At the MACE-MPA-0 (machine-learned potential) level, Ba₂ScBiZr₂O₉ [Cmmm, No. 65] (remark: without LO-TO splitting) shows a top optical phonon of 736 cm-1.

At the PET-OMAD-S (machine-learned potential) level, Ga₃In₃P₂Sb₄ [Cm, No. 8] (remark: without LO-TO splitting) shows a top optical phonon of 304 cm-1.

According to SevenNet-l3i5 (machine-learned potential), LiAu2F4 [Fd-3m] (remark: without LO-TO splitting) has a top optical phonon of 422 cm-1.

At the SevenNet-0+D3(BJ) (machine-learned potential) level, Na₂MgCl₂Br₂ [Cmmm, No. 65] (remark: without LO-TO splitting) shows a top optical phonon of 261 cm-1.

At the GGA-PBEsol level, PuIr3B2 [P6/mmm] (+0.8% biaxial strain in the (0001) plane) (remark: without LO-TO splitting) shows a top optical phonon of 652 cm-1.

At the MACE-MPA-0 (machine-learned potential) level, CoPtNiSi₆ [P3m1, No. 156] (remark: without LO-TO splitting) shows a top optical phonon of 363 cm-1.

At the PET-OMat-S (machine-learned potential) level, NaCl-type YS (remark: without LO-TO splitting) shows a top optical phonon of 282 cm-1.

At the PET-OMAD-S (machine-learned potential) level, Ta3WCN2 [Imm2] (remark: without LO-TO splitting) shows a top optical phonon of 754 cm-1.